[r2SCAN] amorphous InGaZnO4, O atom (bonded to 2 In and 2 Zn; 3.69 Å from the defect) at an O vacancy (charge +2; the missing O was bonded to 2 In, 1 Ga and 1 Zn; nearest metals Zn at 2.5 Å, In at 2.5 Å, Ga at 2.7 Å, In at 2.8 Å and Zn at 3.1 Å) (remark: such values missed their lab check; a learned potential made the glass): nuclear quadrupole coupling constant C_Q of ¹⁷O = -2.90 MHz, electric field gradient asymmetry parameter = 0.57